{"compound": "Hf4ZrS9Te", "space_group": "P3m1, no. 156", "system": "neutral vacancy on the S sublattice (V_S) (site 5 of 9), 45-atom cell, from the pure elements", "method": "PET-OMat-S (machine-learned potential)", "remark": "doubtful: it includes the strain energy of another functional's geometry", "formation energy [eV]": 3.41}
{"compound": "Ni6AuZn5", "space_group": "P2/m, no. 10", "system": "neutral vacancy on the Zn sublattice (V_Zn) (next to 2 Au, 8 Ni and 2 Zn), 24-atom cell, from the pure elements", "method": "GGA-PBEsol", "formation energy [eV]": 2.26}
{"compound": "Mg3Ga2GeO8", "space_group": "Cm, no. 8", "system": "neutral vacancy on the O sublattice (V_O) (site 1 of 8), 28-atom cell, from the pure elements", "method": "LDA", "remark": "doubtful: it includes the strain energy of another functional's geometry", "formation energy [eV]": 4.95}
{"compound": "InGa5TeSe5", "system": "neutral Se vacancy (site 1 of 5) in a sheet, 36-atom cell, from the pure elements", "method": "r²SCAN", "formation energy [eV]": 2.84}
{"compound": "FeCo14Ge", "space_group": "P4/mmm, no. 123", "system": "neutral vacancy on the Co sublattice (V_Co) (site 1 of 5), 32-atom cell, from the pure elements", "method": "PET-OMat-S (machine-learned potential)", "formation energy [eV]": 2.13}
{"compound": "BaPd2Au4", "space_group": "I4/mmm, no. 139", "system": "neutral vacancy on the Ba sublattice (V_Ba), 28-atom cell, from the pure elements", "method": "GGA-PBEsol", "remark": "doubtful: two programs disagree under PBEsol", "formation energy [eV]": 3.85}
{"compound": "MgHfPt2Bi2", "space_group": "Fdd2, no. 43", "system": "neutral Mg antisite on the Pt site (Mg_Pt), 24-atom cell, from the pure elements", "method": "PET-OMat-S (machine-learned potential)", "formation energy [eV]": 3.26}
{"compound": "RbKAgP", "space_group": "P21/m, no. 11", "system": "neutral vacancy on the Ag sublattice (V_Ag), 32-atom cell, from the pure elements", "method": "LDA", "remark": "doubtful: it includes the strain energy of another functional's geometry", "formation energy [eV]": 1.52}
{"compound": "ordered Cd0.625Zn0.375Se", "space_group": "P3m1, no. 156", "system": "neutral Cd antisite on the Zn site (Cd_Zn) (site 3 of 3), 48-atom cell, from the pure elements", "method": "GGA-PBEsol", "formation energy [eV]": 0.05}
{"compound": "LaZn3N3", "space_group": "P63/mmc, no. 194", "system": "neutral vacancy on the Zn sublattice (V_Zn) (3-fold site), 42-atom cell, from the pure elements", "method": "BLYP", "remark": "doubtful: it includes the strain energy of another functional's geometry", "formation energy [eV]": 3.27}
{"compound": "Zr4InC2Se", "space_group": "P-6m2, no. 187", "system": "neutral In antisite on the Se site (In_Se), 32-atom cell, from the pure elements", "method": "HSE", "remark": "doubtful: it includes the strain energy of another functional's geometry", "formation energy [eV]": 4.10}
{"compound": "CoNi7Ge4", "space_group": "Pm", "system": "neutral Ge vacancy (site 2 of 4), 24-atom cell, from the pure elements", "method": "r²SCAN", "formation energy [eV]": 1.98}
{"compound": "Cd3S2Se", "space_group": "P63mc, no. 186", "system": "neutral vacancy on the Se sublattice (V_Se), 36-atom cell, from the pure elements", "method": "GGA-PBEsol", "formation energy [eV]": 2.54}
{"compound": "TiGeTe4", "system": "neutral Ti vacancy in a sheet, 36-atom cell, from the pure elements", "method": "LDA", "remark": "doubtful: it includes the strain energy of another functional's geometry", "formation energy [eV]": 3.62}
{"compound": "Al3NP2", "space_group": "P63mc", "system": "neutral Al-on-P antisite (site 2 of 2), 48-atom cell, from the pure elements", "method": "AM05", "remark": "doubtful: it includes the strain energy of another functional's geometry", "formation energy [eV]": 3.55}
{"compound": "Ti7As2S2", "space_group": "Imm2, no. 44", "system": "neutral vacancy on the Ti sublattice (V_Ti) (3-fold site), 33-atom cell, from the pure elements", "method": "r²SCAN", "formation energy [eV]": 2.57}
{"compound": "Ba2GaAl4Si3", "space_group": "P-4m2", "system": "neutral Ba-on-Ga antisite, 40-atom cell, from the pure elements", "method": "LDA", "remark": "doubtful: it includes the strain energy of another functional's geometry", "formation energy [eV]": 2.57}
{"compound": "Zr2TiAu", "space_group": "P4/mmm", "system": "neutral Zr vacancy, 32-atom cell, from the pure elements", "method": "r²SCAN", "formation energy [eV]": 2.25}
{"compound": "IrAl5", "space_group": "I4/mcm, no. 140", "system": "neutral Ir interstitial (Ir_i), 48-atom cell, Al-rich", "method": "OFR2", "remark": "doubtful: it includes the strain energy of another functional's geometry", "formation energy [eV]": 1.46}
{"compound": "IrPd3", "space_group": "I4/mmm, no. 139", "system": "neutral vacancy on the Pd sublattice (V_Pd) (site 1 of 2), 32-atom cell, Ir-rich", "method": "r²SCAN", "formation energy [eV]": 1.64}
{"compound": "SrY3Zn4", "space_group": "P4/mmm, no. 123", "system": "neutral Sr antisite on the Y site (Sr_Y) (site 1 of 3), 32-atom cell, from the pure elements", "method": "HSE", "remark": "doubtful: it includes the strain energy of another functional's geometry", "formation energy [eV]": 0.76}
{"compound": "TiCrC", "space_group": "R3m, no. 160", "system": "neutral Cr interstitial (Cr_i), 36-atom cell, from the pure elements", "method": "GGA-PBEsol", "formation energy [eV]": 2.78}
{"compound": "Mg6RhAg", "space_group": "I4/mmm, no. 139", "system": "neutral vacancy on the Rh sublattice (V_Rh), 72-atom cell, from the pure elements", "method": "GGA-PBEsol", "formation energy [eV]": 1.31}
{"compound": "GaAl5Sb6", "space_group": "R3, no. 146", "system": "neutral Ga antisite on the Al site (Ga_Al) (site 2 of 3), 48-atom cell, from the pure elements", "method": "PET-OMAD-S+D3(BJ) (machine-learned potential)", "formation energy [eV]": -0.06}